First-principles data

Compound  Symmetry  Method  Energy of formation [eV per atom]
Al4P3As  P3m1, no. 156  DFT (PBEsol)  -0.5